First-principles data

Task: estimate the r2SCAN+rVV10, an upper bound result for chalcopyrite zinc silicon arsenide.
Answer: depth of the polar well 0.0 meV per atom and barrier to reversing the polarisation 0.0 meV per atom